Simulation summary

RhAl2 [Fm-3m] was studied in WC, where its E_form equals -0.7 eV/atom.

Ti2AgAu [P2/m] (2/2 superlattice) was studied in r2SCAN meta-GGA, where its average distance from Ag to its 12 nearest neighbors equals 2.893 Å and its average distance from Au to its 12 nearest neighbors equals 2.879 Å.

AuZn2 [Fm-3m] was studied in HSE06 hybrid DFT, where its calculated energy band gap equals 0.0 eV.

OsRuAl4 [Pmc21] (1 + 1 superlattice) was studied in revTPSS (remark: doubtful: it includes the strain energy of another functional's geometry), where its E_form equals -0.5 eV/atom.

LaRuGe [P4/nmm] was studied in DFT (PBEsol), where its average DOS within approximately ±0.4 eV of the Fermi level equals 0.710 states/eV per atom, its G_H equals 37.77 GPa, its modulus of elasticity (Hill average) equals 97.86 GPa, its C11 equals 170.3 GPa, its C12 equals 73.66 GPa and its C13 equals 42.37 GPa.

Within BLYP, ordered CaGe0.5Si0.5N2 [I-4] (remark: doubtful) is found to have a directionally averaged hole effective mass (harmonic mean) of 1.375 m_e.

Within DFT (PBEsol), ordered Co3Al0.5Ga0.5 [P4/mmm] (1/1 superlattice) is found to have an E_form of -0.1 eV/atom.

wurtzite MgSe [P63mc] was studied in TASK, where its electron band mass equals 0.26 m_e.

Within DFT (PBEsol), Ti3Pb [Pm-3n] is found to have a net magnetic moment μ of 0.1 μB per atom.

TaCoNiAl [P3m1] (3 + 3 superlattice) was studied in r2SCAN meta-GGA, where its atomic volume equals 13 Å³/atom.

Within r²SCAN+D3(BJ), a 2D form of LaFI2 (2L, parallel orientation, I eclipsing I) is found to have an electron affinity of 3.7 eV.

Within SevenNet-l3i5 (machine-learned potential), Co4Ni4N [Pmm2] (2 + 2 superlattice) is found to have a G_H of 73.82 GPa, a modulus of elasticity (Hill average) of 202.2 GPa, a ν_H of 0.369, an aggregate compressional wave velocity V_P of 6.433 km/s, a transverse sound velocity v_t of the polycrystalline aggregate of 2.929 km/s and a Debye temperature Θ_D from the average sound velocity of 450.5 K.

TiPdSi [Pnma] was studied in PBEsol+DMFT, where its largest persistent d-electron local moment in the paramagnet equals 0.086 Bohr magnetons, its largest equal-time local magnetic moment of any d shell equals 1.630 Bohr magnetons and its quasiparticle mass enhancement equals 1.158.

VFe2Ni2 [C2/m] was studied in MACE-MPA-0 (machine-learned potential) (remark: not the ground state), where its E_form equals -0.1 eV/atom.

Within WC, Hf2Au2InGa [R3m] (1 + 1 superlattice) is found to have an atomic volume of 21 Å³/atom.

Within HSE06 hybrid DFT, Zn2VSe2S2 [C2] (1 + 1 superlattice) is found to have a net magnetic moment μ of 0.1 μB per atom.